Crystal & Space group & System & Functional & Remark & Result \\
\hline
Ru & Fm-3m & under a constant hydrostatic tension of 2 GPa, in tension along [100], other stresses relaxed, stress and strain counted from the hydrostatic state & DFT-r2SCAN & past the first instability in r2SCAN & true axial stress σt under 22.5% tensile strain 48.0 GPa; true axial stress σt under 25% tensile strain 47.7 GPa; true axial stress σt under 27.5% tensile strain 47.1 GPa; true axial stress σt under 30% tensile strain 46.4 GPa \\
Mo & Im-3m & ordered alloy with In on 1 of 16 Mo sites, neutral Mo15In cell of symmetry Pm-3m, in tension along [100], other stresses relaxed & DFT-PBEsol & - & true axial stress σt under 12.5% tensile strain 22.4 GPa; true axial stress σt under 15% tensile strain 21.6 GPa \\